trigonal NaLa2Se3 (P-3m1) | r²SCAN | density of states within about 0.2 eV of the Fermi level 0.315 states/eV per atom